Calculated properties

formula  symmetry  theory  remark  incompressibility [GPa]
monoclinic AuAg₂Pt₃Ca₃Sr₃  C2  SevenNet-0 (machine-learned potential)  -  47
HfAu2In  P4/mmm  SevenNet-l3i5 (machine-learned potential)  doubtful: it relaxed to a cell whose proportions differ from the given one's by over 8%  100
tetragonal GaCo₂Sc₃  P4/mmm  PET-OMat-S (machine-learned potential)  -  98
rhombohedral SnMgCl₆  R-3  PET-MAD-S 1.6 (machine-learned potential)  -  31
Zn7S2Se3Te2  R3m  PET-MAD-S 1.6+D3(BJ) (machine-learned potential)  -  62
orthorhombic ordered WGe₀.₂₅Si₁.₇₅  Pmm2  PBEsol  -  227
Sr2AuAl  R3m  PET-OMat-S (machine-learned potential)  -  19
Al5NPAs3  Cm  GFN1-xTB (tight binding)  -  70
tetragonal Cu₃YP  P4mm  PET-OMat-S (machine-learned potential)  -  109
orthorhombic Ga₂CaS₂Se₂  Cccm  HSE12  -  39
SrCo2Sn2  I4/mmm  PBEsol  -  78
tetragonal Pd₃Pt₂  I4/mmm  SevenNet-l3i5 (machine-learned potential)  -  193